DFT results

Zr2Fe2Ir2GaAl (space group P-4m2) was studied in r²SCAN, where its mean Bader effective charge QB of Zr equals 1.57 e, its mean Bader effective charge QB of Fe equals -0.18 e, its mean Bader effective charge QB of Ir equals -2.28 e, its mean Bader effective charge QB of Ga equals 0.11 e and its mean Bader effective charge QB of Al equals 1.69 e.